Q: What does r2SCAN molecular dynamics give for the recoil ejection of Cl from the surface of (2×1)-reconstructed Si(100) surface with each dimer bearing one H and one OH, the latter always on the same side of the row, and then 3.4 × 10¹⁴ cm⁻² of Cl put in place of OH (5.035 eV primary knock-on atom Cl in the topmost position, 1 Cl–Si bond to the slab, directed along the normal toward vacuum, 1.18 nm² cell, 0 K, one simulation)?
A: The maximum restoring force F_max on Cl is 2.64 eV/Å, the vertical rise Δz of Cl at maximum force is 0.60 angstrom, the ejection angle from the surface normal as the Cl clears the surface is 20 deg, the lateral translational energy of Cl upon detachment from the surface is 0.06 eV, the kinetic energy of the substrate when Cl clears the surface is 0.35 eV and the maximum atomic displacement in the slab as the Cl atom clears the surface is 0.26 angstrom.

Task: estimate the r2SCAN molecular dynamics result for the recoil ejection of Cl from the surface of slab of Si₀.₅Ge₀.₅(100)-(2×1) with each dimer atom capped by a single H and HCl subsequently added at an areal density of 0.8 nm⁻² (4.99 eV primary knock-on atom Cl in the topmost position, 1 Cl–Si bond to the slab, directed along the normal toward vacuum, 1.22 nm² cell, 0 K, one simulation).
Answer: maximum restoring force F_max on Cl 2.50 eV/Å, vertical rise Δz of Cl at maximum force 0.60 angstrom, ejection angle from the surface normal as the Cl clears the surface 19 deg, lateral translational energy of Cl upon detachment from the surface 0.07 eV, kinetic energy of the substrate when Cl clears the surface 0.28 eV and maximum atomic displacement in the slab as the Cl atom clears the surface 0.30 angstrom